First-principles data

Within PBEsol, trigonal Pt1 Se1 Te1(10-10) surface (P-3m1) (6.8-Å-thick slab) is found to have an average nearest-neighbor distance of 2.556 Å, a slab thickness d between the centres of the outermost atoms of 5.354 Å and a minimum nearest-neighbour distance of 2.492 Å.
rhombohedral Al3 Co1(11-20) surface (R-3m) (5.6-Å-thick slab) was studied in PET-OMat-S (machine-learned potential), where its specific surface energy equals 1.35 J/m².
hexagonal Al2 Th1(11-20) surface (P6/mmm) (11.0-Å-thick slab) was studied in r2SCAN+rVV10, where its workfunction equals 4.15 eV.
Experiment gives SiO2 (amorphous) an electron affinity of 0.9 eV (298 K). Within PBEsol, alpha-quartz silica(0001) surface (5.5-Å-thick slab) is found to have an electron affinity (EA) of 4.78 eV.
Within PBEsol, TaNb5O15 (P1) is found to have a ΔH_f of -2.75 eV/atom.
A sheet of 12R-PbI2 (R-3m) (1 layer) was studied in LAK, where its ionisation energy equals 6.60 eV.
trigonal Al4 N3 P1(11-20) surface (P3m1) (8.2-Å-thick slab) was studied in PBEsol, where its electron affinity (EA) equals 3.55 eV.
Within AM05, rhombohedral ordered Cd0.5Zn0.5Se(11-20) surface (R3m) (4.1-Å-thick slab) (remark: doubtful: it includes the strain energy of another functional's geometry) is found to have a specific surface energy of 0.27 J/m².